## CsNa5Bi2 [P3m1], (11-20) surface, 5.4 Å film
r2SCAN results
remark: doubtful: it includes the strain energy of another functional's geometry
γ_surf: 0.26 J/m2